Simulation summary

SiO2(101) (α-cristobalite, 4.9 single silanols/nm²), band of the Hf-N stretch of NH2 bonded to Hf and N (mixed with the skeletal bend at NH bonded to Hf and N; one mode per cell) at the reacting site after the step O-HfCl3* + N2H4 → O-HfCl2(NHNH2)* + HCl (earlier: HfCl4 binds at O-H and loses Cl as HCl), A_cell = 1.6 nm²; DFT (PBEsol) (remark: not checked against measurements; the product may have lower forms; less sure, as it couples to atoms that were held; rough, from few k-points); integrated IR absorption intensity per cell, summed over both in-plane polarisations: 94 km/mol
O vacancy containing two H atoms in an a-InGaZnO4 model cooled at 270 K/ps; HSE06 (relaxed in HSE06) (remark: a learned potential made the glass; not checked against measurements; a larger cell would probably lower r2SCAN's barrier at some sites); site-to-site spread (1σ) in the lowest elementary-step reaction barrier from two metal-coordinated H to H2 at charge 0: 0.22 eV
amorphous HfO2 network, reaction Hf-O + H2O → Hf-OH + H-O of one molecule with one Hf-O bond, at one 1.92 Å bond picked for a low transition state and for a low product, with the attacked Hf bonded to 7 O, and the leaving O to 2 Hf at an angle of 113° to the bond, before the molecule comes; r²SCAN+rVV10 (remark: a learned potential made the glass); attacked-Hf Bader charge: 2.59 e; q_Bader(leaving O): -1.23 e
AlMe3 adsorbed on bare β-Si3N4(10-10), coverage 0.76 per nm², reacted: split into AlCH3 (on N) and 2 × CH3 (on Si), 2 Al-C bonds opened; r²SCAN+rVV10; nonlocal dispersion contribution to the adsorption energy: -0.34 eV
pristine (0001) facet of Ru, ordered monolayer of the thiol C7H8S (R-SH → RS* + ½ H2, R = benzyl), 4.54 × 10¹⁴ molecules/cm², 2 per cell; rev-vdW-DF2; avg. no. of bonds to substrate: 3 per molecule; mean S_ads–Ru_surf bond length: 2.45 Å
Nb_S in free-standing monolayer 2H-MoS2; HSE06 hybrid DFT (remark: such values missed their lab check); transition level ε(+/0) measured from the VBM: 0.94 eV; transition level ε(+/0) measured down from the CBM: 1.29 eV; absolute (+1/0) transition level (vacuum level = 0): -5.44 eV; transition level ε(0/-) measured from the VBM: 2.31 eV; transition level ε(0/-) measured down from the CBM: -0.09 eV; absolute (0/-1) transition level (vacuum level = 0): -4.06 eV
(100)-cut slab of B1-GaN (Fm-3m) with 6 cationic layers and vacuum on both sides, clean surface; HSE06 on r²SCAN+rVV10 geometries (remark: not checked against measurements); E_surf (mean of both faces): 1.02 J m⁻²; relative energy (bulk P63mc wurtzite taken as zero): 1157.1 meV per cation; energy of the crystal that it was cut from relative to the bulk wurtzite (P63mc) phase: 967.8 meV per cation; magnitude of the vacuum-level offset between the two faces: 0.00 eV
dissociation of adsorbed COH into adsorbed CO and H on Mo(110); harmonic transition-state theory on r²SCAN+rVV10//rev-vdW-DF2 (remark: the same calculation in rev-vdW-DF2 missed its lab check on barriers); log10 of the forward rate coefficient in s⁻¹ at 200 °C: 4.7; log10 of the forward rate coefficient in s⁻¹ at 300 °C: 6.2; log10 of the forward rate coefficient in s⁻¹ at 400 °C: 7.2; log10 k_b (s⁻¹ per site, unit coverages) at 300 °C: -2.9
silicon, defect pair of the vacancy and interstitial fluorine, M_tot = 1 μ_B at q = 0, M_tot = 2 μ_B at q = -1; DD-r²SCAN (remark: a lower electronic state was found; the spin is unsure; such barriers missed their lab check, and real ones can be far lower); Marcus activation energy for electron capture by the defect in charge state 0: 0.01 eV
wurtzite GaN with Sc on 33.3% of the cation sites, (0001) film at +2% biaxial strain, one quasi-random Ga32Sc16N48 cell; r²SCAN+rVV10; mean Bader charge on Ga atoms: 1.64 e; mean Bader charge on Sc atoms: 1.90 e; mean Bader charge on N atoms: -1.73 e
gas-phase dissociative ionization e⁻ + SiCl2(OtBu) → SiCl2⁺ + OtBu + 2 e⁻; ωB97M-V//ωB97X-D3(BJ) (remark: not checked against measurements); thermochemical threshold at 0 K: 12.58 eV
a free-standing (001) film of 3 cation layers cut from polar orthorhombic (Pca21) ZrO2, polar axis c, with 1 × (OH⁻ added on the positive face and H⁺ added on the negative face) per 27 Å² cell; r²SCAN+rVV10 (remark: not checked against measurements); mean Bader charge of the cations in cation layer 1 from the face the polarization points toward: 2.64 e; mean Bader charge of the cations in cation layer 2 from the face the polarization points toward: 2.68 e; mean Bader charge of the cations in cation layer 3 from the face the polarization points toward: 2.64 e
m-phase Hf0.5Zr0.5O2 with P21/c symmetry, lattice-matched to the polar phase's (111) plane under +1% biaxial strain, own minimum-energy orientation, cation disorder from a single Hf16Zr16O64 SQS; HSE06 on r²SCAN+rVV10 geometries (remark: not checked against measurements); ΔE relative to the polar Pca2_1 film: 29.6 meV per formula unit
Ta grown pseudomorphically on Mo(110); RPBE (remark: the same calculation in r2SCAN+rVV10 missed its lab check on wetting); incremental formation energy per atom of layer 1 vs. unstrained bulk metal (negative values indicate wetting): -0.21 eV; energy per atom to add ML 2, referenced to strain-free bulk metal: -0.02 eV; energy per atom to add ML 3, referenced to strain-free bulk metal: 0.09 eV; energy per unit area to cover the bare substrate with one monolayer taken from the bulk metal: -0.47 J m⁻²; first-layer binding energy per atom with respect to isolated gas-phase atoms (positive if bound): 7.68 eV; energy of the substrate-capped first monolayer relative to the uncapped overlayer, per film atom: -0.03 eV
aluminum nitride, interstitial tantalum; r²SCAN with HSE06 band edges (remark: a lower state may be missing; spin-orbit coupling matters here, and is left out; less sure for a partly filled d or f shell; the host's gap may be too narrow); transition level ε(2+/+) measured from the VBM: 3.64 eV; transition level ε(2+/+) measured down from the CBM: 1.96 eV; transition level ε(+/0) measured from the VBM: 4.32 eV; transition level ε(+/0) measured down from the CBM: 1.27 eV; transition level ε(0/-) measured from the VBM: 4.92 eV; transition level ε(0/-) measured down from the CBM: 0.68 eV
Ga single atom on pristine 1T-phase SnS2 monolayer, free-standing; RPBE on r²SCAN+rVV10 geometries (remark: the same calculation in r2SCAN+rVV10 missed its lab check); adsorption energy at the most stable site, relative to the isolated atom (positive = bound): 2.42 eV; E_TS − E_free atom for penetration through the sheet: 1.11 eV
4H-silicon carbide (P63mc, no. 186), defect pair of interstitial hydrogen and interstitial oxygen, 4H polytype, charge +1, Cs symmetry, local vibrational mode: the 3rd highest of 7, mainly a stretch of C-O; r2SCAN meta-GGA; mode frequency (harmonic): 1154 cm^-1; harmonic LVM frequency with the defect's ¹⁶O replaced by ¹⁸O: 1129 cm^-1; harmonic vibrational frequency with carbon-13 substituted for carbon-12 at a neighbouring site 1.09 Å from the defect's hydrogen atom: 1129 cm^-1